First-principles data

Q: What does r2SCAN give for the Al5Ti2Hf(001) surface [I4/mmm, tetragonal]?
A: The surface energy γ is 1.9 J/m2.

Q: What does HSE06 give for Y7Cu3Te12 [P1]?
A: The calculated band-gap energy is 1.0 eV.

Q: What does r2SCAN give for H_i in AlRh5Zr2 [Pbam, orthorhombic]?
A: The E_b of one added H atom is 0.15 eV, the ΔV_rel(H_i) is 2.6 Å3 and the M_tot(host cell + one H atom) − M_tot(host cell) is 0.00 μ_B.

Q: What does r2SCAN give for RhMg2 [I4/mmm, tetragonal]?
A: The formation energy from the elements is -0.4 eV atom⁻¹.

Q: What does r2SCAN give for Al4NiCa [Cmcm, orthorhombic]?
A: The formation energy from the elements is -0.4 eV atom⁻¹.

Q: What does r²SCAN+U give for V13BaO18 [P1, triclinic]?
A: The formation energy from the elements is -2.5 eV atom⁻¹.

Q: What does r2SCAN give for MoSc2 [P4/nmm, tetragonal]?
A: The shear elastic modulus is 46 GPa and the modulus of elasticity is 115 GPa.

Q: What does r2SCAN give for the NbTa4C4(001) surface [I4/m, tetragonal]?
A: The surface energy γ is 2.0 J/m2.